Relaxed structures from a DFT study of the reaction HI* → H* + I* on Ir(111) precovered with 1.9 (MeCp) per nm²

They can include metastable forms and reference structures, such as a clean host or a free molecule. Learned potentials proposed many of the starting structures, and made any amorphous part.

A slab (C18H21Ir150), relaxed in rev-vdW-DF2 with the first 100 atoms held:
189
Lattice="13.643 0 0 -6.8215 11.8152 0 0 0 27.5" pbc="T T F"
Ir 1.364 0.788 6
Ir 4.093 0.788 6
Ir 6.821 0.788 6
Ir 9.55 0.788 6
Ir 12.279 0.788 6
Ir 0 3.151 6
Ir 2.729 3.151 6
Ir 5.457 3.151 6
Ir 8.186 3.151 6
Ir 10.914 3.151 6
Ir -1.364 5.514 6
Ir 1.364 5.514 6
Ir 4.093 5.514 6
Ir 6.822 5.514 6
Ir 9.55 5.514 6
Ir -2.729 7.877 6
Ir 0 7.877 6
Ir 2.729 7.877 6
Ir 5.457 7.877 6
Ir 8.186 7.877 6
Ir -4.093 10.24 6
Ir -1.364 10.24 6
Ir 1.364 10.24 6
Ir 4.093 10.24 6
Ir 6.822 10.24 6
Ir 0 0 8.228
Ir 2.729 0 8.228
Ir 5.457 0 8.228
Ir 8.186 0 8.228
Ir 10.914 0 8.228
Ir -1.364 2.363 8.228
Ir 1.364 2.363 8.228
Ir 4.093 2.363 8.228
Ir 6.822 2.363 8.228
Ir 9.55 2.363 8.228
Ir -2.729 4.726 8.228
Ir 0 4.726 8.228
Ir 2.729 4.726 8.228
Ir 5.457 4.726 8.228
Ir 8.186 4.726 8.228
Ir -4.093 7.089 8.228
Ir -1.364 7.089 8.228
Ir 1.364 7.089 8.228
Ir 4.093 7.089 8.228
Ir 6.821 7.089 8.228
Ir -5.457 9.452 8.228
Ir -2.729 9.452 8.228
Ir 0 9.452 8.228
Ir 2.729 9.452 8.228
Ir 5.457 9.452 8.228
Ir 0 1.575 10.456
Ir 2.729 1.575 10.456
Ir 5.457 1.575 10.456
Ir 8.186 1.575 10.456
Ir 10.914 1.575 10.456
Ir -1.364 3.938 10.456
Ir 1.364 3.938 10.456
Ir 4.093 3.938 10.456
Ir 6.822 3.938 10.456
Ir 9.55 3.938 10.456
Ir -2.729 6.301 10.456
Ir 0 6.301 10.456
Ir 2.729 6.301 10.456
Ir 5.457 6.301 10.456
Ir 8.186 6.301 10.456
Ir -4.093 8.665 10.456
Ir -1.364 8.665 10.456
Ir 1.364 8.665 10.456
Ir 4.093 8.665 10.456
Ir 6.821 8.665 10.456
Ir -5.457 11.027 10.456
Ir -2.729 11.027 10.456
Ir 0 11.027 10.456
Ir 2.729 11.027 10.456
Ir 5.457 11.027 10.456
Ir 1.364 0.788 12.684
Ir 4.093 0.788 12.684
Ir 6.821 0.788 12.684
Ir 9.55 0.788 12.684
Ir 12.279 0.788 12.684
Ir 0 3.151 12.684
Ir 2.729 3.151 12.684
Ir 5.457 3.151 12.684
Ir 8.186 3.151 12.684
Ir 10.914 3.151 12.684
Ir -1.364 5.514 12.684
Ir 1.364 5.514 12.684
Ir 4.093 5.514 12.684
Ir 6.822 5.514 12.684
Ir 9.55 5.514 12.684
Ir -2.729 7.877 12.684
Ir 0 7.877 12.684
Ir 2.729 7.877 12.684
Ir 5.457 7.877 12.684
Ir 8.186 7.877 12.684
Ir -4.093 10.24 12.684
Ir -1.364 10.24 12.684
Ir 1.364 10.24 12.684
Ir 4.093 10.24 12.684
Ir 6.822 10.24 12.684
Ir 1.359 2.375 14.916
Ir 4.089 2.365 14.897
Ir 6.82 2.36 14.894
Ir 9.555 2.353 14.899
Ir 12.28 2.356 14.893
Ir -2.726 4.725 14.89
Ir 0.019 4.714 14.908
Ir 2.724 4.727 14.911
Ir 5.446 4.723 14.897
Ir 8.185 4.726 14.892
Ir -4.097 7.107 14.91
Ir -1.366 7.096 14.903
Ir 1.378 7.081 14.905
Ir 4.075 7.089 14.92
Ir 6.82 7.094 14.893
Ir -5.442 9.448 14.904
Ir -2.732 9.455 14.91
Ir -0.003 9.452 14.9
Ir 2.731 9.468 14.911
Ir 5.457 9.473 14.913
Ir -4.075 11.807 14.916
Ir -1.382 11.811 14.918
Ir 1.375 11.8 14.923
Ir 4.094 11.811 14.91
Ir 6.814 11.803 14.916
Ir 2.732 1.565 17.05
Ir -2.733 6.258 17.049
Ir -0.025 6.311 17.043
Ir -5.471 11.029 17.048
Ir 0.015 1.58 17.057
Ir 5.463 1.595 17.076
Ir 8.155 1.602 17.055
Ir 10.912 1.61 17.127
Ir -1.388 3.942 17.061
Ir 4.118 3.93 17.138
Ir 6.829 3.936 17.078
Ir 9.542 3.947 17.074
Ir 5.488 6.318 17.054
Ir 8.164 6.286 17.08
Ir -1.341 8.644 17.133
Ir 6.823 8.643 17.065
Ir 1.352 8.671 17.059
Ir 4.1 8.651 17.055
Ir 0.011 11.037 17.062
Ir 1.336 3.919 17.295
Ir 2.728 6.324 17.278
Ir -4.111 8.642 17.276
Ir 2.698 11.025 17.301
Ir 5.474 11.023 17.285
Ir -2.726 11.055 17.31
C 10.93 1.081 19.181
C 3.632 4.223 19.186
C -1.826 8.889 19.18
C 9.739 0.186 19.276
C 12.106 0.162 19.269
C 2.262 3.635 19.277
C 3.416 5.702 19.269
C 2.004 5.976 19.316
C -3.211 8.329 19.263
C -4.161 9.407 19.325
C -2.007 10.369 19.279
C 4.827 10.615 19.33
C 1.267 4.673 19.36
C 3.328 10.623 19.371
C -3.407 10.701 19.374
H 8.79 0.55 19.676
H 13.065 0.499 19.667
H 2.096 2.639 19.685
H 4.184 6.364 19.672
H -3.403 7.328 19.652
H -1.223 11.012 19.686
H 10.936 1.985 19.802
H 4.419 3.788 19.815
H 1.565 6.868 19.766
H -1.057 8.429 19.814
H -5.151 9.32 19.778
H 5.39 9.798 19.785
H 1.881 0.32 19.893
H -0.757 5.28 19.856
H 2.937 8.579 19.935
H 1.515 9.65 20.036
H 3.554 0.902 20.122
H -0.435 3.544 20.061
C 2.895 0.026 20.205
C 0.003 4.547 20.167
C 2.603 9.593 20.193
H 0.234 4.716 21.235
H 2.814 9.763 21.265
H -3.966 11.533 21.266
